{"formula": "surface-bound CH2CHNH2 on aluminum-terminated Ni2Al3(10-11)", "xc": "RPBE//rev-vdW-DF2", "remark": "the same calculation in rev-vdW-DF2 missed its lab check on binding energies", "harmonic free energy of adsorption at 10 Pa and 200 °C [eV]": -0.13, "harmonic free energy of adsorption at 10 Pa and 300 °C [eV]": 0.16, "harmonic free energy of adsorption at 10 Pa and 400 °C [eV]": 0.44}
{"formula": "InAl3As4", "sg": "P-43m", "case": "F_As, ordered alloy", "xc": "HSE06", "shortest F–Al bond length, q = +2 [Å]": 1.90, "off-centre displacement of the F atom at charge +2 [Å]": 0.95, "shortest F–Al bond length, q = 0 [Å]": 1.89, "off-centre displacement of the F atom at charge 0 [Å]": 1.30, "shortest F–Al bond length, q = -2 [Å]": 1.70, "off-centre displacement of the F atom at charge -2 [Å]": 1.23}
{"formula": "ferroelectric o-phase (Pca21) Hf0.5Zr0.5O2 (001) layer between two grounded Ti-terminated TiN (111) contacts", "case": "8 cation planes thick, ordered alloy, rock-salt TiN strained to fit the film, abrupt single-domain model, polarization counted from cubic fluorite, with Sc in place of all the outermost cations and 1/2 O removed for each outermost cation at its top interface, polarized toward the top interface, planes counted from the interface that the polarization points away from", "xc": "r²SCAN+rVV10", "remark": "not checked against measurements; the film became distorted at an interface", "cation–anion polar displacement along the film normal in cation plane 2 [Å]": 0.25, "cation–anion polar displacement along the film normal in cation plane 3 [Å]": 0.26, "cation–anion polar displacement along the film normal in cation plane 4 [Å]": 0.26, "cation–anion polar displacement along the film normal in cation plane 5 [Å]": 0.26, "cation–anion polar displacement along the film normal in cation plane 6 [Å]": 0.26, "cation–anion polar displacement along the film normal in cation plane 7 [Å]": 0.25}
{"formula": "formation of CoCl* and Cl* from CoCl2* on the Al/Co-terminated CoAl(110) slab at an initial coverage of 17.6 Co* per nm²", "case": "supercell area of 0.91 nm²", "xc": "optB88-vdW//rev-vdW-DF2", "remark": "the same calculation in rev-vdW-DF2 missed its lab check on clean surfaces' barriers; it may split as it lands; the barrier may be too high, as the path starts above the reactants' lowest state", "activation energy from the adsorbed reactant [eV]": 0.35}